Computed values

| formula | space group | case | theory | remark | initial-state Ga 2p binding-energy shift from the perfect crystal (mean over 3 atoms 3.6 Å from the defect's centre) [eV] | initial-state Ga 2p binding-energy shift from the perfect crystal (mean over 6 atoms 4.1 Å from the defect's centre) [eV] | initial-state Ga 2p binding-energy shift from the perfect crystal (mean over 3 atoms 4.9 Å from the defect's centre) [eV] |
|---|---|---|---|---|---|---|---|
| zinc-blende GaAs | F-43m | vacancy of As next to a vacancy of Ga, charge 0 | r2SCAN | such values missed their lab check, which had only other elements; one k-point can split like atoms by about 0.3 eV | 0.73 | -0.22 | -0.30 |